ωB97M-V//ωB97X-D3(BJ) run on complex of Ti(SiHCl₂)(CH₃)Cl₂ with HCl resulting from gas-phase silyl group transfer between Ti(CH₃)Cl₃ and SiH₂Cl₂, singlet state (remark: not checked against measurements) finished: enthalpy relative to the separated reactants at 298 K = 145.6 kJ mol⁻¹
PBE0-D3(BJ)//ωB97X-D3(BJ) run on intermediate complex in the ligand exchange ReF₆ + AlH(CH₃)₂ → ReHF₅ + Al(CH₃)₂F in the gas phase, doublet intermediate bearing both the old and the new bond (remark: not checked against measurements; strong spin-orbit coupling is left out) finished: enthalpy relative to the separated reactants at 298 K = -135.7 kJ mol⁻¹
PBE0-D3(BJ)//ωB97X-D3(BJ) run on intermediate of the gas-phase ligand exchange Nb(N(CH3)2)5 + AlH(CH3)2 → NbH(N(CH3)2)4 + Al(N(CH3)2)(CH3)2, on the singlet surface, new bonds made with the old ones still present (remark: not checked against measurements) finished: enthalpy relative to the separated reactants at 298 K = -146.7 kJ mol⁻¹
PBE0-D3(BJ)//ωB97X-D3(BJ) run on product complex of the gas-phase silylation Ir(EtCp)(CO)2 + SiH4 → Ir(SiH3)(CO)2 + EtCpH, singlet; EtCpH: 1-ethylcyclopentadiene (remark: not checked against measurements) finished: enthalpy relative to the separated reactants at 298 K = -37.6 kJ mol⁻¹
PW6B95-D3(BJ)//ωB97X-D3(BJ) run on precursor complex for gas-phase protolysis, Hf(N(CH₃)₂)4 + N₂H₄ → Hf(N(CH₃)₂)3(NH₂NH) + HN(CH₃)₂, singlet state (remark: not checked against measurements) finished: enthalpy relative to the separated reactants at 298 K = -53.1 kJ mol⁻¹
PBE0-D3(BJ)//ωB97X-D3(BJ) run on intermediate minimum on the potential energy surface for the gas-phase oxidative addition Ni(CO)₃ + PH₃ → NiH(PH₂)(CO)₃, on the singlet surface, new bonds made with the old ones still present (remark: not checked against measurements) finished: enthalpy relative to the separated reactants at 298 K = -22.0 kJ mol⁻¹
ωB97M-V//ωB97X-D3(BJ) run on the product complex of the gas-phase protolysis Al(N(CH3)2)3 + CH3SH → Al(N(CH3)2)2(CH3S) + HN(CH3)2, singlet (remark: not checked against measurements) finished: enthalpy relative to the separated reactants at 298 K = -133.5 kJ mol⁻¹
ωB97M-V//ωB97X-D3(BJ) run on product complex of the gas-phase ligand exchange WO2Cl2 + Al(N(CH3)2)3 → WO2(N(CH3)2)Cl + Al(N(CH3)2)2Cl, singlet state (remark: not checked against measurements) finished: enthalpy relative to the separated reactants at 298 K = -250.7 kJ mol⁻¹
PBE0-D3(BJ)//ωB97X-D3(BJ) run on reactant adduct in the vapor-phase ligand-exchange step TiHF₃ + BH₃ → TiH₂F₂ + BH₂F, singlet state (remark: not checked against measurements) finished: enthalpy relative to the separated reactants at 298 K = -186.4 kJ mol⁻¹
PW6B95-D3(BJ)//ωB97X-D3(BJ) run on the reactant complex of the gas-phase abstraction Rh(EtCp)(chd) + Br → Rh(cyclo[C(CHCH3)CHCHCHCH])(chd) + HBr, doublet; chd: 1,3-cyclohexadiene (remark: not checked against measurements) finished: enthalpy relative to the separated reactants at 298 K = -111.1 kJ mol⁻¹
ωB97M-V//ωB97X-D3(BJ) run on post-reaction complex for the gas-phase ligand metathesis TaH(CH₃O)₄ + SiH₄ → TaH₂(CH₃O)₃ + SiH₃OCH₃, singlet state (remark: not checked against measurements) finished: enthalpy relative to the separated reactants at 298 K = 7.6 kJ mol⁻¹
PBE0-D3(BJ)//ωB97X-D3(BJ) run on entrance-channel complex of the gas-phase MoCl₅ + CH₃CH₂OH → Mo(CH₃CH₂O)Cl₄ + HCl protolysis, 2S+1 = 2 (remark: not checked against measurements) finished: enthalpy relative to the separated reactants at 298 K = -67.8 kJ mol⁻¹
PW6B95-D3(BJ)//ωB97X-D3(BJ) run on reactant complex of the gas-phase ligand exchange Ru(CH3)Cp(CO)2 + AlCl3 → RuCpCl(CO)2 + Al(CH3)Cl2, singlet state (remark: not checked against measurements) finished: enthalpy relative to the separated reactants at 298 K = -65.0 kJ mol⁻¹
PBE0-D3(BJ)//ωB97X-D3(BJ) run on reactant complex of the gas-phase abstraction Ru(acac)2(CO)2 + OH → Ru(CH3C(O)CHC(CH2)O)(acac)(CO)2 + H2O, doublet; acac: acetylacetonate (remark: not checked against measurements) finished: enthalpy relative to the separated reactants at 298 K = -43.2 kJ mol⁻¹
r²SCAN-D4//ωB97X-D3(BJ) run on an intermediate of the gas-phase protolysis Pt(CH3O)F5 + CH3OH → Pt(CH3O)2F4 + HF, triplet, whose only reacting bonds are the old Pt-F and the new H-F (remark: not checked against measurements; a species has a lower, rearranged form; strong spin-orbit coupling is left out) finished: enthalpy relative to the separated reactants at 298 K = 3.8 kJ mol⁻¹
PW6B95-D3(BJ)//ωB97X-D3(BJ) run on an intermediate of the gas-phase insertion AlF3 + GeH2 → Al(GeH2F)F2, singlet, with both the old and the new bonds (remark: not checked against measurements) finished: enthalpy relative to the separated reactants at 298 K = -121.4 kJ mol⁻¹